Calculated properties

With LAK ΔSCF on r²SCAN geometries, we obtain for the nearest metal to an H on metal at an O vacancy holding one H (charge +1) in amorphous InGaZnO4 (remark: not checked against measurements; a learned potential made the glass; without the cell's charged background, about 0.2 eV higher per unit of positive charge; some sites aren't minima in HSE06; some sites include a lasting rearrangement of the glass) a minimum Zn 2p core-level binding-energy shift over 17 Zn sites (relative to the Zn mean in the defect-free film) of -0.23 eV, a Zn 2p BE shift vs. the defect-free film's Zn mean (highest of 17 sites occupied by Zn) of 1.12 eV, a Zn 2p core-level binding energy shift relative to the Zn average in the defect-free film, averaged over the 12 sites bonded to 3 O and 1 H of 0.35 eV and a Zn 2p core-level binding energy shift relative to the Zn average in the defect-free film, averaged over the 4 sites bonded to 4 O and 1 H of 0.13 eV.